According to HISS, Hf on Si's site next to a vacancy of O in alpha-quartz SiO2 (space group P3221) (net spin 0 μB at charge +2 and 1 μB at charge +1, in a metastable form at charge +1) (remark: it has rearranged away from the named sites; one charge is never the lowest (negative U); an unsure charge correction; such values missed their lab check) has a vertical emission energy if radiative (electron capture at charge +2) of 1.32 eV, a vertical photoionization energy (electron release from charge +1) of 5.10 eV, a vertical emission energy if radiative (hole capture at charge +1) of 3.87 eV and a vertical photoionization energy (hole release from charge +2) of 7.66 eV. According to HISS, the point defect H_{i} in 4H-silicon carbide (space group P6_3mc, No. 186) (net spin 1 μB at charge 0 and 0 μB at charge -1, in a metastable form at charge -1) (remark: one charge is never the lowest (negative U); such values missed their lab check) has a vertical emission energy if radiative (electron capture at charge 0) of 1.33 eV, a vertical photoionization energy (electron release from charge -1) of 2.93 eV, a vertical emission energy if radiative (hole capture at charge -1) of 0.75 eV and a vertical photoionization energy (hole release from charge 0) of 2.35 eV. According to r2SCAN, the point defect Se_{O} in m-hafnia (on the O site with 3 Hf neighbours at a mean 2.08 Å, net spin 0 μB at charge +6 and 1 μB at charge +5, in a metastable form at charge +5) (remark: it has rearranged away from the named sites; one charge is never the lowest (negative U); an unsure charge correction; such energies were too low in their lab check) has a vertical emission energy if radiative (electron capture at charge +6) of 2.21 eV. According to DD-r2SCAN, the point defect Cu_{C} in cubic carbon (space group Fd-3m, No. 227) (net spin 2 μB at charge +1 and 3 μB at charge 0) (remark: the spin is unsure; such values missed their lab check) has a vertical emission energy if radiative (electron capture at charge +1) of 4.49 eV, a vertical photoionization energy (electron release from charge 0) of 4.84 eV, a vertical emission energy if radiative (hole capture at charge 0) of 0.75 eV and a vertical photoionization energy (hole release from charge +1) of 1.09 eV. At the HSE06 level, the point defect Vac_{Zr} in baddeleyite (zirconium dioxide) (net spin 1 μB at charge -1 and 0 μB at charge -2, in a metastable form at charge -1) (remark: one charge is never the lowest (negative U); the host also self-traps holes; such energies were too low in their lab check) shows a vertical emission energy if radiative (hole capture at charge -2) of 0.54 eV and a vertical photoionization energy (hole release from charge -1) of 3.67 eV. According to DD-r2SCAN, Ni on In's site in bixbyite In2O3 (space group Ia-3) (on the In site with 6 O neighbours at a mean 2.18 Å, net spin 1 μB at charge 0 and 2 μB at charge -1) (remark: the host also self-traps holes; such values missed their lab check) has a vertical emission energy if radiative (hole capture at charge -1) of 0.72 eV and a vertical photoionization energy (hole release from charge 0) of 2.78 eV. According to HSE06, the point defect Vac_{Si} in tetragonal hafnium silicate (space group I4_1/amd, No. 141) (net spin 1 μB at charge -1 and 2 μB at charge -2, in a metastable form at charge -1) (remark: may be a broken-symmetry spin state; one charge is never the lowest (negative U); the spin is unsure; such energies were too low in their lab check) has a vertical emission energy if radiative (electron capture at charge -1) of 3.66 eV, a vertical photoionization energy (electron release from charge -2) of 6.27 eV, a vertical emission energy if radiative (hole capture at charge -2) of 0.97 eV and a vertical photoionization energy (hole release from charge -1) of 3.58 eV. At the r2SCAN level, the point defect Hg_{Si} in β-silicon nitride (net spin 1 μB at charge -1 and 0 μB at charge -2) (remark: such energies were too low in their lab check) shows a vertical emission energy if radiative (electron capture at charge -1) of 3.35 eV, a vertical photoionization energy (electron release from charge -2) of 4.31 eV, a vertical emission energy if radiative (hole capture at charge -2) of 0.68 eV and a vertical photoionization energy (hole release from charge -1) of 1.64 eV. At the HSE06 level, the point defect Pt_{i} in gallium nitride (net spin 1 μB at charge +1 and 0 μB at charge 0) (remark: such energies were too low in their lab check) shows a vertical emission energy if radiative (electron capture at charge +1) of 1.38 eV, a vertical photoionization energy (electron release from charge 0) of 2.63 eV, a vertical emission energy if radiative (hole capture at charge 0) of 0.59 eV and a vertical photoionization energy (hole release from charge +1) of 1.84 eV. According to HSE06, the point defect Co_{i} in sapphire (aluminum oxide) (net spin 3 μB at charge +2 and 2 μB at charge +1) (remark: such energies were too low in their lab check) has a vertical emission energy if radiative (electron capture at charge +2) of 3.29 eV, a vertical photoionization energy (electron release from charge +1) of 5.78 eV, a vertical emission energy if radiative (hole capture at charge +1) of 2.33 eV and a vertical photoionization energy (hole release from charge +2) of 4.83 eV. According to DD-r2SCAN, Li on Zn's site next to a vacancy of In in InGaZnO4 (space group P2/m) (with its cations ordered, on the In site with 6 O neighbours at a mean 2.19 Å, net spin 2 μB at charge -2 and 1 μB at charge -3) (remark: one charge is never the lowest (negative U); the pair isn't bound at some charges; such values missed their lab check) has a vertical emission energy if radiative (electron capture at charge -2) of 0.65 eV, a vertical photoionization energy (electron release from charge -3) of 3.13 eV, a vertical emission energy if radiative (hole capture at charge -3) of 0.96 eV and a vertical photoionization energy (hole release from charge -2) of 3.43 eV. At the HSE06 level, the point defect Pt_{Si} in silicon (net spin 0 μB at charge +2 and 1 μB at charge +1) (remark: such energies were too low in their lab check) shows a vertical emission energy if radiative (electron capture at charge +2) of 0.97 eV and a vertical photoionization energy (hole release from charge +2) of 0.17 eV. According to DD-r2SCAN, a vacancy of Ga in zinc-blende GaAs (space group F-43m) (net spin 2 μB at charge -1 and 1 μB at charge -2) (remark: such values missed their lab check) has a vertical emission energy if radiative (electron capture at charge -1) of 0.65 eV and a vertical photoionization energy (hole release from charge -1) of 0.69 eV. At the HSE06 level, the point defect P_{O} in magnesium oxide (net spin 0 μB at charge +5 and 1 μB at charge +4) (remark: it has rearranged away from the named sites; one charge is never the lowest (negative U); an unsure charge correction; such energies were too low in their lab check) shows a vertical emission energy if radiative (electron capture at charge +5) of 2.36 eV and a vertical photoionization energy (hole release from charge +5) of 4.18 eV. At the HISS level, the Y_{Al}-Vac_{Al} associate in aluminum nitride (net spin 2 μB at charge +1 and 3 μB at charge 0, in a metastable form at charge 0) (remark: the same atoms are lower as another defect; a lower electronic state was found; such values missed their lab check) shows a vertical emission energy if radiative (electron capture at charge +1) of 1.48 eV, a vertical photoionization energy (electron release from charge 0) of 4.07 eV, a vertical emission energy if radiative (hole capture at charge 0) of 2.54 eV and a vertical photoionization energy (hole release from charge +1) of 5.14 eV. At the r2SCAN level, the point defect W_{Ga} in monoclinic gallium(III) oxide (on the Ga site with 6 O neighbours at a mean 2.00 Å, net spin 0 μB at charge +3 and 1 μB at charge +2) (remark: such energies were too low in their lab check) shows a vertical emission energy if radiative (electron capture at charge +3) of 0.73 eV and a vertical photoionization energy (electron release from charge +2) of 2.77 eV. At the HSE06 level, interstitial N in wurtzite ZnO (space group P63mc) (net spin 0 μB at charge +3 and 1 μB at charge +2) (remark: the same atoms are lower as another defect; one charge is never the lowest (negative U); such energies were too low in their lab check) shows a vertical emission energy if radiative (electron capture at charge +3) of 0.32 eV and a vertical photoionization energy (hole release from charge +3) of 2.22 eV. At the r2SCAN level, the Ga_{Si}-Vac_{Si} associate in zincblende GeSi (an ordered alloy, net spin 0 μB at charge +1 and 1 μB at charge 0) (remark: the same atoms are lower as another defect; one charge would lose its carrier to a band; such energies were too low in their lab check) shows a vertical emission energy if radiative (electron capture at charge +1) of 0.76 eV.